DFT results

## Ba₃Bi₆La₄ in R3
DFT (PBE) results
formation energy per atom: -0.89 eV per atom